{"formula": "LiPtBi", "sg": "F-43m, #216", "case": "type: PbFCl", "xc": "a second structure type", "computed Kohn–Sham gap of the PbFCl-type phase [eV]": 0.00}
{"formula": "HgBeTe2", "sg": "I-42d, #122", "xc": "G0W0 from HSE06", "lowest direct QP gap from one-shot GW starting from HSE06 [eV]": 2.22, "excess of the smallest direct quasiparticle bandgap over the fundamental one in one-shot GW from HSE06 [eV]": 0.00}
{"formula": "ZrFe5Si3", "sg": "P4/mmm, #123", "xc": "DFT (r2SCAN)", "B0 [GPa]": 166}
{"formula": "MgZnGe2As4", "sg": "I-4", "xc": "hybrid DFT (HSE06)", "magnetic moment [μB/atom]": 0.00}